Computed values

Crystal, Case, Functional, Remark, Reaction enthalpy at 298 K [kJ/mol]
the gas-phase reaction Al(N(CH3)2)2(dmap) → AlH(N(CH3)2)(dmap) + CH3NCH2, dmap: 1-dimethylamino-2-propoxide, RPBE//PBE0-D3(BJ), not checked against measurements, 105.9